DFT results

Q: What does r2SCAN+rVV10 give for MgK3Rb3Cl8 (R-3m, rhombohedral)?
A: The formation energy is -2.26 eV per atom.

Q: What does r²SCAN give for Sc6C2Sb3 (I4/mmm, tetragonal)?
A: The formation energy is -0.92 eV per atom.

Task: estimate the r2SCAN+rVV10 result for LaSrSe2 (P4/mmm, tetragonal).
Answer: formation energy -2.29 eV per atom

Task: estimate the r2SCAN+U result for NpInPb2Br8 (P2/m, monoclinic).
Answer: formation energy -1.28 eV per atom

Task: estimate the r2SCAN+U result for monazite-type cerous phosphate.
Answer: formation energy -3.37 eV per atom
As measured, CePO4 (P21/c) has a formation enthalpy of -1978 kJ/mol (monazite, 298 K).

Task: estimate the r²SCAN result for Sr2RhGa3 (P63/mmc).
Answer: formation energy -0.57 eV per atom

Task: estimate the r2SCAN+rVV10 result for TlYCdCl6 (P-31c).
Answer: formation energy -1.94 eV per atom

Task: estimate the r²SCAN result for Pd4Au3Zn (I4/mmm).
Answer: formation energy -0.23 eV per atom

Task: estimate the r2SCAN+rVV10 result for orthorhombic diantimony triselenide.
Answer: formation energy -0.22 eV per atom
In experiments on Sb2Se3 (Pnma), the formation enthalpy is -127.6 kJ/mol (orthorhombic, 298 K).

Task: estimate the r2SCAN+rVV10 result for CrTa3Se8 (P-6m2).
Answer: formation energy -0.83 eV per atom

Task: estimate the r2SCAN+U result for SrCaVP2O8 (P-1, triclinic).
Answer: formation energy -2.96 eV per atom

Task: estimate the r²SCAN result for CuSr2Te2F2 (P-4m2, tetragonal).
Answer: formation energy -2.37 eV per atom

Task: estimate the r2SCAN+rVV10 result for cubic caesium silver bismuth iodide.
Answer: formation energy -1.00 eV per atom

Task: estimate the r²SCAN result for Ti6GeSb2 (P-62m).
Answer: formation energy -0.61 eV per atom

Q: What does r²SCAN give for PuAcN2Br (P21/m, monoclinic)?
A: The formation energy is -1.74 eV per atom.

Task: estimate the r2SCAN+U result for U3Ba4LiO12 (Im-3m, cubic).
Answer: formation energy -3.36 eV per atom